First-principles data

formula  symmetry  system  theory  energy relative to the unstrained cell [meV/atom]  uniaxial stress, positive in tension [GPa]
ordered MgS0.25Se0.75  No. 221  -0.8% axial strain in the [110] direction  BLYP  0.473  -0.894